Task: estimate the PBEsol result for Cu solute in the Σ19 (331)/[1-10] symmetrical tilt grain boundary of fcc Al (one segregated atom for every 0.87 nm² of boundary) (remark: the same calculation in r2SCAN missed its lab check).
Answer: E_seg at the most favorable segregation site, relative to a substitutional site in bulk Al (negative if bound) -0.40 eV